An O atom (bonded to 1 In, 1 Ga and 1 Zn at 1.87 to 2.11 Å) in amorphous InGaZnO4 generated with a cooling rate of 270 K/ps (pristine, quenched model 5) was studied in r2SCAN (remark: such values missed their lab check; a learned potential made the glass), where its ¹⁷O quadrupolar coupling constant C_Q equals 6.32 MHz and its η (EFG) equals 0.40.